* V_O + 2 H near the m-HfO$_2$(001)/a-SiO$_2$ interface, 2.0 Å into the a-SiO$_2$ from interface 1: r2SCAN (remark: one site in one model; this method missed its lab check) bond length Si-H (q = +2) 1.459 angstrom, harmonic Si–H stretching wavenumber in charge state +2 2334 cm⁻¹, anharmonic Si-H stretch wavenumber, charge state +2 2264 cm⁻¹, Si-D stretch frequency in the harmonic approximation, charge state +2 1679 cm⁻¹, anharmonic ν(Si-D), q = +2 1643 cm⁻¹